Computed values

Within DFT-LDA, a 2D slab of CaSb₂O₄ (#12) (layer number N = 1) is found to have a cleavage energy of 0.22 J/m2. ordered Hf₁.₅Zr₀.₅CN (#12) was studied in r2SCAN meta-GGA, where its V/N equals 12.2 Å3/atom. Within WC, a (010) slab of Pb₃SSe₂ (#11) (8.5 Å thick layer) is found to have a valence band maximum below the vacuum level of 4.56 eV. Cu_Au× in Sn₃CuAu (#2) (simulation box of 30 atoms) was studied in HSE06 hybrid DFT, where its density of states within about 0.4 eV of the Fermi energy equals 0.367 states/eV per atom. A (001) slab of Co₃Si (#63) (10.9 Å thick layer) was studied in r2SCAN+rVV10, where its vacuum work function equals 4.91 eV. Within CAM-B3LYP, LaSc3As4Te4 (Pm) (remark: doubtful) is found to have a calculated band gap E_g of 2.42 eV. A (100) slab of NiRhNb (#38) (5.8 Å thick layer) was studied in r2SCAN meta-GGA, where its specific surface energy equals 2.48 J/m2. TiZr₂SiO₈ (#35) was studied in HSE06 hybrid DFT, where its calculated widest DOS gap near the Fermi level E_F equals 3.864 eV and its calculated HOMO-LUMO gap equals 3.864 eV. Cu_Mg (site 2 of 3) in ordered Mg₀.₆₂₅Zn₀.₃₇₅O (#166) (doped with 20% copper) was studied in r2SCAN meta-GGA, where its calculated widest DOS gap near the Fermi level E_F equals 1.362 eV and its calculated HOMO-LUMO gap equals 1.362 eV. Within SevenNet-0 (machine-learned potential), ScPd6Sn2 (P-62m) (remark: without LO-TO splitting) is found to have a highest phonon wavenumber at q = 0 (without LO–TO splitting) of 214 1/cm. A (010) slab of Ni₂ZrMg (#38) (6.7 Å thick layer) was studied in PBEsol+DMFT, where its long-time d-shell moment in the paramagnet (maximum over sites) equals 0.095 μ_B, its largest instantaneous d-electron local moment equals 1.005 μ_B and its quasiparticle mass renormalization equals 1.177. Within DFT (PBEsol), a (101̄0) slab of Al₂W₃Ti₃ (#155) (10.2 Å thick layer) is found to have a vacuum work function of 4.06 eV. Within r2SCAN+D3(BJ)-ATM, Ga substituting for Si in NbSiSe (P4/nmm) (1 in 8) is found to have a density of states within about 0.4 eV of the Fermi energy of 0.383 states/eV per atom. In_Pt in PtTiSe₃Te (#156) (1 of 4 replaced) was studied in r2SCAN meta-GGA, where its density of states within about 0.4 eV of the Fermi energy equals 0.448 states/eV per atom. A neutral Ga vacancy (site 2 of 4) in InGa4BP6 (P1) (24-atom cell, from the pure elements) was studied in DFT (PBEsol) (remark: doubtful), where its ΔE_f equals 3.47 eV. Within DFT-LDA, a (100) slab of InNi₂U₂ (#127) (7.4 Å thick layer) is found to have a specific surface energy of 1.91 J/m2. V_Pd× (next to 2 Al, 6 Pd and 4 Sc) in AlPd₅Sc₂ (#55) (simulation box of 32 atoms) was studied in OFR2, where its density of states within about 0.4 eV of the Fermi energy equals 0.476 states/eV per atom. Within HSE06 hybrid DFT, a (112̄0) slab of Pd₃Mo (#166) (5.5 Å thick layer) (remark: doubtful: it includes the strain energy of another functional's geometry) is found to have a specific surface energy of 1.68 J/m2. MoTi (#59) was studied in HSE06 hybrid DFT, where its calculated band gap E_g equals 0.00 eV. The (0001) surface of BiF3 (P-3c1) (7.2 Å film) was studied in HSE06 hybrid DFT, where its average distance from each atom to its closest neighbor equals 2.325 Å, its slab thickness between the outermost nuclei equals 5.841 Å and its shortest interatomic distance equals 2.289 Å. Within DFT (PBEsol), a (110) slab of ordered Hf₀.₂₅Zr₀.₇₅N (#123) (4.5 Å thick layer) (remark: doubtful) is found to have a density of states within about 0.2 eV of the Fermi energy of 0.451 states/eV per atom. A (110) slab of FeMnAs (#216) (3.8 Å thick layer) was studied in MS-PBEl (remark: doubtful), where its vacuum work function equals 4.02 eV. Within r2SCAN meta-GGA, Rb2Mn3Se4 (Ibam) (remark: not the ground state) is found to have a largest local magnetic moment (spin contribution) of 4.494 μ_B. Within MACE-MPA-0 (machine-learned potential), a (110) slab of CoZr₂Ge (#11) (9.0 Å thick layer) is found to have a specific surface energy of 1.98 J/m2.